| Formula | System | Functional | Remark | Result |
|---|---|---|---|---|
| O-site N dopant in amorphous InGaZnO (In/Ga/Zn = 1/1/2) | oxygen site, nearest neighbors in the defect-free cell: Ga 1.90 Å, Zn 2.08 Å, In 2.09 Å, Zn 2.25 Å | HSE06 hybrid DFT | a learned potential made the glass; not checked against measurements, and a related check on crystals missed; a single hole may be bound too weakly; one site in one model | effective correlation energy U -0.12 eV |
| theta-aluminum oxide | defect pair of an interstitial H atom and an interstitial H atom (H<sub>i</sub>–H<sub>i</sub>), charge 0, Cs symmetry, local vibrational mode: the 5th highest of 5, a rattling of H2 mixed with its rotation, which is far from harmonic | r2SCAN meta-GGA | may lie within the host's longitudinal optical band | harmonic wavenumber 983 cm-1 |
| single Ag atom on unsupported graphene with one V_C point defect | - | RPBE on r2SCAN+rVV10 geometries | not checked against measurements | barrier to pass through the sheet from where it lands 3.18 eV; barrier to pass through the sheet from its deepest site 3.04 eV |
| rocksalt magnesia | Zr-on-Mg substitution (ZrMg), q = +2, defect density 1×10²⁰ cm⁻³, without phonon-carrier scattering | HSE06 (partly with r2SCAN force constants) + T-matrix and Boltzmann transport | the same calculation in r2SCAN missed its lab check on dopants that give free carriers | mean phonon-defect scattering rate from the mass change alone (2 THz) 0.98 ns⁻¹; mean phonon-defect scattering rate from the mass change alone (3 THz) 9.1 ns⁻¹; mean phonon-defect scattering rate from the mass change alone (4 THz) 93 ns⁻¹; mean phonon-defect scattering rate from the mass change alone (6 THz) 110 ns⁻¹; mean phonon-defect scattering rate from the mass change alone (8 THz) 31 ns⁻¹; mean phonon-defect scattering rate from the mass change alone (12 THz) 20 ns⁻¹ |
| Fe-doped wurtzite AlN with Fe on 4.17% of cation sites | zero external stress, random alloy modelled by one Al<sub>46</sub>Fe<sub>2</sub>N<sub>48</sub> SQS | HSE06 hybrid DFT | the same calculation in r2SCAN+rVV10 missed its lab check | electromechanical coupling kt² 6.7 % |
| reaction MoO2I2(g) + H2O(g) → Mo(s) + 3/2 O2(g) + 2 HI(g) | - | RPBE//rev-vdW-DF2 | this method missed its lab check, putting depositions too far uphill | electronic reaction energy 7.91 eV; reaction free energy with each gas at 1 bar (200 °C) 6.76 eV; reaction free energy with each gas at 1 bar (300 °C) 6.57 eV; reaction free energy with each gas at 1 bar (400 °C) 6.39 eV |
| non-crystalline In–Ga–Zn oxide with [In]:[Ga]:[Zn] = 3:1:1 | O atom (bonded to 2 In and 1 Ga; 3.73 Å from the defect) at an O vacancy holding one H (charge -1; as H on metal; the missing O was bonded to 2 In and 1 Ga; nearest metals Ga at 1.9 Å, In at 2.2 Å, In at 2.5 Å, In at 3.5 Å and In at 3.7 Å) | r2SCAN meta-GGA | such values missed their lab check; a learned potential made the glass; it may ionize in a larger cell; metals trap two of the electrons, and in HSE06 such forms are almost never as stable as charge +1 | quadrupole coupling C_Q of ¹⁷O 5.17 MHz; field-gradient asymmetry η 0.38 |
| O at an interstitial site in a-InGaZnO<sub>4</sub> | at a site where it rests at charge 0 as a peroxide ion, with O bonded to Ga at 2.00 Å, Zn at 2.28 Å, and O bonded to Ga at 1.93 Å, Zn at 2.14 Å, In at 2.43 Å | r2SCAN meta-GGA | a learned potential made the glass; not checked against measurements, and a related check on crystals missed; a single hole may be bound too weakly; one site in one model; includes a lasting rearrangement of the glass; a lower form of another sort isn't counted | transition level below conduction band (-1/-2) 1.24 eV; transition level above valence band (-1/-2) 0.01 eV |